Calculations on the (110) facet of RbLiZnO<sub>2</sub> (space group C2/m) (12.7 Å thick) with r2SCAN+D4 yield an E<sub>vac</sub> − E<sub>VBM</sub> of 3.47 eV.
Calculations on the (001) facet of scheelite ScVO<sub>4</sub> (5.3 Å thick) with HISS yield an E<sub>vac</sub> − E<sub>VBM</sub> of 9.68 eV.